Calculated properties

barium metatantalate (P-31m), ε_biax = +0.8% in the (0001) plane / DD-r2SCANH / calculated smallest direct gap 6.948 eV [expt.: unstrained BaTa2O6 (tetragonal, P4/mbm): band gap = 3.8 eV]